Relaxed structures from a DFT study of an O vacancy near the interface of Hf0.5Zr0.5O2/SiO2 on Si(001)

They can include metastable forms and reference structures, such as a clean host or a free molecule. Learned potentials proposed many of the starting structures, and made any amorphous part.

A periodic cell (H8Hf34O259Si244Zr32, charge -1, net moment 1 μB), relaxed in HSE06:
577
Lattice="10.8885 10.8885 0 -10.8885 10.8885 0 1.0861 -0.355 38.0228" pbc="T T T"
O -2.549 8.102 0.226
O -8.017 13.609 0.174
O 2.868 13.604 0.164
O -2.551 18.992 0.222
Si -1.411 9.259 0.266
Si -6.843 14.737 0.295
Si 4.042 14.732 0.284
Si -1.409 20.146 0.261
Si 1.614 1.721 0.434
Si 2.026 7.053 0.374
Si -6.767 9.379 0.429
Si 4.129 9.387 0.441
Si 1.606 12.609 0.423
Si 2.019 17.931 0.363
Si -3.67 6.965 0.505
Si -3.669 17.853 0.506
Si -1.693 3.565 0.627
Si -3.367 12.684 0.583
Si 7.517 12.675 0.581
Si -1.692 14.461 0.626
Si 0.265 8.148 1.549
Si 0.265 19.033 1.546
Si -8.036 10.937 1.629
Si 2.848 10.941 1.631
Si 3.044 5.461 1.724
Si -2.387 10.903 1.717
Si 8.504 10.899 1.718
Si -5.197 13.672 1.669
Si 5.689 13.671 1.665
Si 3.043 16.345 1.715
Si -2.557 5.381 1.809
Si -5.234 8.191 1.753
Si 5.658 8.19 1.761
Si -2.557 16.272 1.814
Si 0.122 2.76 1.867
Si 0.12 13.648 1.863
Si -1.078 6.793 2.999
Si -9.338 9.53 3.002
Si 1.549 9.531 3.006
Si -6.594 12.266 2.986
Si 4.292 12.267 2.985
Si -1.077 17.683 3.003
Si 1.581 4.158 3.077
Si -6.529 6.797 3.125
Si 4.362 6.798 3.136
Si -3.833 9.57 3.05
Si 7.059 9.569 3.057
Si 1.582 15.045 3.072
Si -1.085 1.288 3.198
Si -3.944 4.106 3.164
Si -1.086 12.178 3.197
Si -3.943 14.995 3.169
Si -2.516 2.709 4.441
Si 0.237 5.492 4.447
Si -7.95 8.191 4.387
Si -2.457 8.167 4.373
Si 2.935 8.192 4.394
Si -5.231 10.918 4.388
Si 5.656 10.919 4.391
Si -7.934 13.63 4.385
Si -2.516 13.596 4.444
Si 2.953 13.631 4.384
Si 0.24 16.378 4.446
Si -2.454 19.054 4.382
Si -5.223 5.472 4.538
Si -10.605 10.836 4.499
Si 0.28 10.837 4.5
Si -5.221 16.357 4.547
Si -1.131 4.095 5.776
Si 4.278 4.081 5.814
Si -3.806 6.839 5.805
Si 1.592 6.848 5.789
Si -6.574 9.545 5.761
Si -1.127 9.498 5.801
Si 4.311 9.547 5.767
Si -9.255 12.261 5.793
Si -3.881 12.252 5.788
Si 1.631 12.262 5.792
Si 7.009 12.257 5.786
Si -1.129 14.98 5.777
Si 4.279 14.975 5.806
Si -3.803 17.724 5.814
Si 1.599 17.737 5.782
Si -1.119 20.388 5.804
Si 0.243 2.735 7.135
Si 2.937 5.477 7.145
Si -5.195 8.2 7.141
Si 5.691 8.198 7.144
Si -2.496 10.89 7.12
Si 8.397 10.895 7.118
Si 0.242 13.62 7.138
Si 5.67 13.631 7.144
Si 2.943 16.369 7.139
Si -2.468 5.457 7.167
Si 0.234 8.164 7.174
Si -7.902 10.909 7.164
Si 2.98 10.914 7.166
Si -5.222 13.617 7.151
Si -2.464 16.337 7.173
Si 0.246 19.052 7.172
Si -1.14 1.374 8.482
Si -3.856 4.096 8.507
Si 1.589 4.12 8.499
Si -6.557 6.818 8.494
Si -1.118 6.814 8.545
Si 4.324 6.816 8.498
Si -9.273 9.533 8.507
Si 1.6 9.537 8.507
Si -3.829 9.553 8.511
Si 7.063 9.556 8.502
Si -6.544 12.267 8.538
Si -1.14 12.251 8.483
Si 4.345 12.282 8.523
Si -3.855 14.966 8.508
Si 1.591 15.014 8.489
Si -1.103 17.697 8.539
Si 0.211 -0.01 9.825
Si 2.979 2.787 9.848
Si 0.201 10.875 9.844
Si 2.989 13.695 9.835
Si -2.5 2.73 9.866
Si 5.68 5.447 9.861
Si -5.199 5.47 9.873
Si 0.239 5.451 9.894
Si -7.891 8.184 9.873
Si -2.487 8.19 9.892
Si 2.984 8.193 9.868
Si 8.41 8.184 9.871
Si -5.158 10.914 9.887
Si 5.736 10.936 9.862
Si -2.503 13.593 9.871
Si 0.249 16.336 9.897
Si 1.586 1.387 11.09
Si 1.6 12.29 11.067
Si -1.168 4.105 11.223
Si -3.86 6.839 11.245
Si 1.614 6.828 11.225
Si 7.035 6.816 11.201
Si -6.482 9.528 11.223
Si 4.399 9.561 11.185
Si -1.164 14.976 11.208
Si 1.63 17.713 11.232
Si 4.348 4.107 11.275
Si -1.146 9.542 11.289
Si 9.754 9.546 11.252
Si -3.82 12.24 11.31
Si 7.063 12.271 11.289
Si 4.35 15.022 11.27
Si -7.891 10.964 12.399
Si 3.024 11.017 12.387
Si 0.223 13.556 12.446
Si 0.202 2.666 12.461
Si -2.502 5.505 12.606
Si 2.993 5.52 12.604
Si 0.264 8.181 12.604
Si 5.742 8.198 12.59
Si -2.524 16.35 12.578
Si 3.018 16.425 12.634
Si 0.252 19.064 12.578
Si -5.143 8.197 12.689
Si -2.519 10.841 12.739
Si 8.389 10.87 12.674
Si -5.177 13.619 12.664
Si 5.721 13.667 12.653
Si 1.577 4.041 13.732
Si -9.194 9.606 13.748
Si 1.736 9.633 13.715
Si 1.577 14.95 13.726
Si -6.567 12.179 13.914
Si -1.048 12.213 13.935
Si 4.326 12.263 13.919
Si -1.131 17.707 13.926
Si -3.85 4.176 14.036
Si -1.097 6.829 13.993
Si 4.311 6.948 13.99
Si 9.794 12.232 13.954
Si -3.85 15.012 14.039
Si -6.583 6.942 14.097
Si 7.078 9.489 14.098
Si -3.805 9.465 14.249
Si 2.672 2.484 15.056
Si 0.084 5.155 15.103
Si 3.43 8.853 15.121
Si 2.671 13.445 15.106
Si 0.073 16.079 15.071
Si 0.573 0.183 15.158
Si -2.185 2.989 15.214
Si -7.592 8.793 15.244
Si 5.213 10.464 15.153
Si 0.637 11.083 15.153
Si -2.126 13.85 15.193
Si 5.865 5.794 15.292
Si -5.753 10.404 15.257
Si -4.978 5.805 15.391
Si 8.264 7.855 15.45
O 1.591 1.381 15.584
Si -2.526 7.823 15.633
O 1.622 12.3 15.605
O -1.036 4.073 15.675
O 7.08 6.781 15.746
O -1.017 14.976 15.66
O -3.748 6.77 15.868
H 0.864 5.771 16.193
H 0.845 16.707 16.164
O 3.144 3.24 16.406
O 0.434 10.227 16.536
O -2.666 13.075 16.526
O 8.044 13.168 16.527
O 3.064 14.249 16.46
O 2.787 8.846 16.642
H 5.47 10.842 16.571
O 0.318 21.141 16.552
O 5.058 5.492 16.677
H -5.512 10.871 16.651
O 2.494 19.56 16.7
O 5.155 16.317 16.781
O -1.978 19.019 16.936
O -1.821 8.002 17.125
Si 1.483 9.37 17.456
Si 1.277 20.263 17.545
O -4.353 14.591 17.719
Si 2.631 3.328 17.94
O 0.707 8.04 17.906
O 1.113 3.913 18.006
Si -3.031 13.696 17.98
Si 2.603 14.324 18.012
O -0.865 16.85 17.989
Si 5.311 4.703 18.059
O -0.728 5.815 18.099
Si 7.835 13.634 18.07
O 6.536 14.595 18.111
O 1.087 14.947 18.128
Si -0.747 7.423 18.25
Si 5.334 15.658 18.244
Si -1.126 18.436 18.202
O 0.318 19.158 18.224
O -1.624 3.389 18.492
O -1.653 14.412 18.482
O 3.865 4.178 18.592
O -8.225 12.762 18.605
O 2.623 12.834 18.611
Si -0.312 4.356 18.706
O -8.957 10.271 18.711
O 1.991 10.264 18.704
O 3.847 15.141 18.695
Si -0.39 15.445 18.659
O 7.361 12.392 18.966
O -3.569 12.598 19.004
O 5.915 5.609 19.251
O -5.021 5.813 19.366
Si 2.06 11.652 19.544
Si -8.9 11.656 19.556
O -1.932 18.683 19.61
O -0.963 7.82 19.82
O 0.476 1.254 19.902
O -4.351 10.228 19.887
O 6.538 10.086 19.986
O 0.55 12.084 19.953
Si -3.46 11.549 20.218
O -0.234 15.685 20.236
O -0.046 4.431 20.264
O -1.866 11.224 20.287
Si 7.413 11.447 20.274
O 9.012 11.206 20.479
Si -4.623 16.149 20.794
Si -4.417 5.594 20.864
O -8.046 11.491 20.899
O 2.949 11.499 20.872
O -2.963 4.951 21.036
Si -0.621 11.9 21.018
Si -0.598 1.086 21.087
O -3.194 15.475 21.108
Si -1.826 18.931 21.22
Si -0.549 7.252 21.346
Hf 5.786 8.825 21.285
O 5.101 4.314 21.412
O -4.317 7.143 21.448
Hf -5.047 9.152 21.37
O 6.229 6.727 21.487
O 3.859 8.25 21.537
O 2.921 5.811 21.61
O -3.907 12.127 21.648
O 5.413 15.469 21.608
O -0.661 19.872 21.634
O 6.894 12.076 21.657
O 3.15 16.729 21.715
O 1.163 7.813 21.82
Zr -1.274 15.38 21.823
Zr -1.15 4.624 21.904
O -0.903 13.298 21.855
O -0.931 2.447 21.953
O -6.784 8.302 21.979
O 7.697 8.599 22.012
O -1.695 17.506 22.052
O 1.473 18.677 22.149
O 2.821 3.18 22.228
Si 3.711 4.505 22.174
Si 2.712 7.308 22.178
O 3.01 14.105 22.184
Si 3.942 15.416 22.241
O -0.203 11.003 22.306
O -1.193 8.351 22.429
O 10.922 11.196 22.364
Si 2.93 18.166 22.417
O 5.178 10.254 22.607
O -5.963 10.597 22.637
O -3.668 9.432 22.704
Hf 3.133 11.932 22.78
Hf -7.738 11.952 22.791
O 0.329 15.677 23.129
O 0.467 4.915 23.206
Zr 0.575 20.175 23.161
Zr 7.476 6.671 23.324
Zr -3.259 7.453 23.345
O 2.366 9.978 23.26
Zr 0.416 9.28 23.361
O -8.457 10.028 23.361
Hf -4.344 11.637 23.541
O 1.484 12.754 23.509
Hf 6.508 11.674 23.581
O 1.54 1.845 23.741
O 4.862 12.828 23.652
O -5.992 12.893 23.706
O 3.727 4.787 23.818
O 2.987 7.417 23.833
O -4.475 15.914 23.848
Hf -0.523 1.617 23.944
Hf -0.53 12.477 23.899
O 3.867 15.608 23.885
O -2.094 15.766 23.925
O -4.096 5.385 23.966
O 5.648 7.584 24.011
O 8.296 12.686 24.024
O -2.525 12.88 23.98
O -1.794 4.36 24.098
Hf 1.843 14.751 24.117
O 3.224 18.177 24.082
Hf 1.816 3.828 24.232
O -5.122 7.752 24.212
Zr 4.214 9.205 24.159
Zr -6.614 9.277 24.206
O 0.455 7.8 24.738
Zr -0.525 16.916 24.739
O 0.484 18.719 24.705
O -0.297 10.684 24.803
O 10.578 10.682 24.786
O -2.283 18.336 24.797
Zr -0.62 5.892 24.851
O 6.133 10.097 24.917
Hf 4.993 5.898 25.037
O -2.21 7.456 25.003
O -4.84 10.197 25.005
Zr -3.445 14.484 25.027
Zr 7.493 14.496 24.983
Hf 5.146 16.871 25.019
O 3.602 11.186 25.064
O -7.295 11.239 25.17
O 0.085 13.934 25.222
O 0.14 3.052 25.344
O 1.332 16.352 25.433
O 1.275 5.465 25.58
O -4.289 12.547 25.578
O 6.505 12.511 25.598
Zr -6.368 13.054 25.763
Zr 4.523 13.109 25.775
O 2.648 13.876 25.819
O 5.563 14.923 25.861
O 2.724 3.036 25.956
O -5.345 14.914 25.963
Hf 2.098 18.201 26.014
Hf 2.008 7.298 26.054
O 3.576 8.74 26.052
O -7.278 8.786 26.11
O 6.636 6.286 26.365
O 3.663 6.061 26.508
O -4.272 6.328 26.531
O 3.729 16.949 26.522
O 8.572 9.741 26.556
O -2.316 9.775 26.611
O -1.153 16.899 26.618
O -1.194 5.981 26.774
Hf 8.246 7.584 26.817
Hf 10.483 10.453 26.804
Zr 6.771 10.627 26.763
Zr -4.139 10.664 26.83
O -2.975 3.719 26.94
O 1.158 9.127 26.934
Hf -0.433 10.479 26.89
Zr 2.953 10.466 26.95
O 1.416 11.687 26.927
O -2.946 14.638 26.936
O 1.207 20.016 26.93
O 1.415 0.789 26.974
Hf -2.653 7.582 26.978
Zr -7.922 10.478 27
O -0.983 12.403 27.108
O 9.895 12.359 27.113
Hf 0.883 13.632 27.131
Hf 0.897 2.726 27.21
O -6.17 11.734 27.415
O 4.633 11.733 27.372
O 6.473 8.794 27.617
O -4.402 8.824 27.686
Zr -4.425 15.803 27.927
Zr 6.469 15.786 27.955
O 1.848 6.892 28.114
O 1.813 17.737 28.066
O -0.981 18.803 28.087
O -1.003 7.912 28.214
O 7.218 11.992 28.23
O -0.522 14.831 28.226
O -0.55 3.894 28.3
O -3.635 12.04 28.26
O 2.235 14.62 28.317
O 2.208 3.772 28.4
Hf 8.811 13.382 28.422
O 4.891 14.474 28.41
Zr 3.305 5.484 28.534
Hf -2.048 13.426 28.454
O -6.001 14.534 28.498
Zr 3.295 16.374 28.48
O -2.902 17.053 28.582
O -2.924 6.124 28.715
Hf -0.962 16.771 28.784
Hf -0.984 5.828 28.885
O -5.767 6.376 28.945
O 5.155 6.401 28.878
O 2.715 9.699 28.928
O -0.327 10.347 28.946
O 10.562 10.327 28.926
O -8.16 9.676 28.969
Zr 0.771 19.413 29.029
Zr 0.768 8.502 29.062
Zr 5.567 12.734 29.251
Zr -5.314 12.764 29.269
Hf 5.735 8.327 29.447
O 0.889 1.864 29.477
Hf -5.175 8.305 29.482
O 0.861 12.77 29.451
O 7.245 14.324 29.481
O -3.622 14.373 29.476
O -5.53 10.456 29.742
O 5.349 10.45 29.701
O -7.189 12.384 29.96
O 3.69 12.376 29.954
O 0.178 6.912 30.229
Hf 2.325 13.857 30.237
O 0.134 17.833 30.179
Hf 2.335 2.964 30.282
O 9.202 12.746 30.326
O -1.678 12.769 30.342
O 2.89 5.103 30.435
O 2.831 15.966 30.391
O -3.562 8.207 30.474
O 7.335 8.209 30.458
Hf 3.549 10.347 30.574
Hf -7.326 10.355 30.605
Zr 10.839 11.372 30.644
Zr -0.039 11.393 30.665
O -1.362 15.531 30.818
O -1.363 4.641 30.865
O -6.512 8.472 31
O 4.374 8.465 30.961
O 0.87 9.36 30.966
O 0.865 20.247 30.958
O -5.067 13.393 31.331
O 5.818 13.364 31.321
Zr -2.996 14.138 31.479
Zr 7.888 14.116 31.467
O 1.951 0.841 31.7
O 1.049 3.7 31.742
O 1.937 11.727 31.687
O 1.042 14.56 31.725
Si -3.196 8.42 32.026
Si 7.691 8.424 32.014
Si -0.322 15.375 32.03
O 3.491 3.382 32.145
Si -0.32 4.492 32.077
O 3.495 14.276 32.109
O -3.824 4.929 32.179
Hf 0.257 7.855 32.221
O -3.815 15.839 32.183
Hf 0.252 18.746 32.202
O 2.384 7.214 32.347
O -1.731 7.871 32.273
O 2.383 18.097 32.335
O -1.737 18.757 32.273
O -3.435 9.968 32.405
O 7.451 9.971 32.393
O -1.028 11.023 32.384
O 9.863 11.012 32.38
Zr 2.502 5.188 32.542
Zr 2.496 16.069 32.513
Si -6.077 13.489 32.606
Si 4.804 13.486 32.588
O 0.323 5.813 32.73
O -3.103 12.613 32.729
O 7.792 12.609 32.733
O 0.327 16.697 32.674
O -7.679 9.842 32.801
O 3.21 9.843 32.773
O -4.38 7.603 32.871
O 6.498 7.614 32.857
O 4.736 5.967 33.045
Hf -6.843 7.952 33.04
Hf 4.055 7.961 33.024
Si 8.392 11.147 33.018
Si -2.502 11.152 33.02
O -6.643 12.017 33.003
O 4.23 12.021 32.998
O 4.737 16.851 33.046
Si -8.149 11.363 33.088
Si 2.732 11.361 33.073
O -1.093 3.576 33.199
Si -4.506 5.95 33.192
Si 6.379 5.964 33.194
O -1.109 14.48 33.168
O -5.473 14.207 33.942
O 5.406 14.201 33.928
O 0.291 8.711 34.019
O 0.291 19.585 34.008
O 1.924 0.782 34.415
O 1.916 11.666 34.401
O 2.445 5.232 34.504
O 2.424 16.112 34.48
O -3.692 5.839 34.606
O -2.65 10.966 34.643
O 8.238 10.958 34.641
O -3.705 16.746 34.61
Si -0.892 3.43 34.847
Si -0.898 14.328 34.82
O 3.422 7.648 34.896
O 3.401 18.522 34.904
O 0.63 2.879 35.21
O 0.621 13.768 35.185
O -1.619 7.453 35.349
O -1.63 18.351 35.347
O 3.486 2.538 35.446
O -1.257 4.898 35.408
O -2.087 13.395 35.352
O 3.478 13.422 35.434
O 8.809 13.382 35.372
O -1.261 15.795 35.381
Si -0.134 19.02 35.444
Si 2.459 6.487 35.522
Si -0.129 8.137 35.451
Si 1.954 12.831 35.535
Si -5.781 13.69 35.469
Si 5.102 13.684 35.456
Si 2.438 17.355 35.514
Si 1.963 1.943 35.551
Si -2.4 6.054 35.574
O -4.686 12.477 35.622
O 6.2 12.473 35.611
Si -2.404 16.949 35.571
Si -3.077 12.144 35.657
Si 7.808 12.134 35.657
O 0.952 6.998 35.829
O 0.932 17.867 35.823
O -0.08 9.22 36.695
O -5.45 14.694 36.716
O 5.433 14.687 36.704
O -0.075 20.103 36.688
O 1.891 1.245 37.014
O 2.895 5.924 36.986
O 1.881 12.14 37.002
O 2.878 16.795 36.98
O -3.02 6.006 37.076
O -3.013 16.888 37.076
H -5.035 9.599 37.242
O -2.733 11.694 37.161
O 8.141 11.679 37.164
H -0.123 3.641 37.325
H 5.864 9.605 37.255
H -0.128 14.536 37.32
O -6.763 7.893 37.979
O 4.132 7.903 37.989
